- HfPbK2Te4 (P2/m): TPSSh computed energy gap 0.9 eV